Simulation summary

We ran r²SCAN+rVV10 on the CdSiN2 (100) surface (Pna21) and found that its surface energy is 1.95 J/m2.
We ran r2SCAN on HfNiGe (Pnma) and found that its energy of formation is -0.77 eV/atom.